Computed values

PBE+D3(BJ) gives a sheet of Sn₂PtS₂Se₄ [Cm] (2L) (remark: doubtful) an electron affinity χ of 4.90 eV.

LAK gives a sheet of InSbSeTe₂ [R3m] (2L) (remark: doubtful) an electron affinity χ of 5.32 eV.

hybrid DFT (HSE06) gives the (112̄0) ordered MgS₀.₆Se₀.₄ surface [R3m] (thickness t = 6.2 Å) an electron affinity χ of 2.87 eV.

DFT (PBE) predicts that the (101) KInTe₂ surface [I4/mcm] (thickness t = 11.1 Å) has an electron affinity χ of 3.21 eV.

HSE06+D3(BJ) predicts that the (112̄0) HgZnSeTe surface [P3m1] (thickness t = 8.6 Å) has an electron affinity χ of 4.09 eV.

hybrid DFT (HSE06) gives the (101̄0) w-aluminum nitride surface (thickness t = 10.8 Å) an electron affinity χ of 2.64 eV. Experiment gives AlN (wurtzite, P63mc) an electron affinity of 1.9 eV (298 K).

DFT (LDA) predicts that a sheet of MoSTe [Cm] (2L) (remark: doubtful) has an electron affinity χ of 3.90 eV.

DFT (PBE) predicts that the (110) MoReS₂Te₂ surface [Imm2] (thickness t = 10.2 Å) has an electron affinity χ of 4.41 eV.

DFT (LDA) gives a sheet of PAsO₄ [Pnma] (2L) an electron affinity χ of 4.83 eV.

DFT (PBE) gives the (0001) α-quartz silica surface (thickness t = 7.3 Å) an electron affinity χ of 4.78 eV. Experimentally, SiO2 (amorphous) has an electron affinity of 0.9 eV (300 K, approximate).

DFT (PBEsol) gives the (112̄0) wurtzite beryllium oxide surface (thickness t = 10.8 Å) an electron affinity χ of 1.26 eV. Experimentally, BeO (P63mc) has an electron affinity of 1.5 eV.

DFT (PBE) gives the (11-20) surface of CdHgSSe [R3m] (4.2 Å film) an electron affinity χ of 4.10 eV.

DFT (PBEsol) predicts that the (11-20) surface of CuPt-ordered In2AsSb [R3m] (4.5 Å film) has an electron affinity χ of 3.71 eV.

PBE+D3(BJ) predicts that a sheet of ε-gallium selenide (2L) has an electron affinity χ of 3.95 eV. Experimentally, GaSe (phase not stated) has an electron affinity of 3.35 eV.

optB86b-vdW predicts that the (100) monoclinic sodium azide surface (thickness t = 17.7 Å) has an electron affinity χ of 1.62 eV.

DFT (PBEsol) predicts that a sheet of BP (boron phosphide) has an electron affinity χ of 4.30 eV.

DFT (r2SCAN) gives the (100) SnPbSeTe surface [P4/nmm] (thickness t = 8.8 Å) an electron affinity χ of 3.73 eV.

PBE+D3(BJ) predicts that a sheet of Pt4Tl2Bi3I3 [Cm] (1 layer) (remark: doubtful) has an electron affinity χ of 3.58 eV.

PBE+D3(BJ) predicts that the (101̄0) wurtzite gallium phosphide surface [P6₃mc] (thickness t = 6.7 Å) has an electron affinity χ of 3.77 eV. Experiment gives GaP (cubic, F-43m) an electron affinity of 4 eV.

DFT (PBEsol) gives the (001) α-PbO2-type tin dioxide surface (thickness t = 7.9 Å) an electron affinity χ of 6.56 eV. Experiment gives SnO2 (P42/mnm) an electron affinity of 4.8 eV.

HSE06@PBE predicts that a sheet of NbOBrI [C2] (2 layers) has an electron affinity χ of 4.20 eV.

AM05 predicts that the (100) surface of ZnSiO₃ (zinc metasilicate) [C2/m] (thickness t = 5.9 Å) has an electron affinity χ of 4.06 eV.

DFT (LDA) predicts that the (110) surface of zinc-blende GaN [F-43m] (6.3 Å film) has an electron affinity χ of 4.38 eV. In experiments on GaN (P63mc), the electron affinity is 4 eV.

DFT (PBEsol) gives the (100) surface of ZnO [P42/mnm] (5.5 Å film) an electron affinity χ of 4.07 eV. When ZnO (P63mc) is measured, the electron affinity is 4.35 eV (approximate).